DFT results

Compound	Space group	Functional	Remark	E_form [eV/atom]
BaB2GeO6	R-3	r2SCAN+D3(BJ)	-	-2.60
Sb2InGaS6	R3	revTPSS	-	-0.37
Na3AuO	Pm-3m	BLYP+D3(BJ)	-	-1.20
Sr2PdSe	R-3m	MS2	doubtful: it includes the strain energy of another functional's geometry	-1.17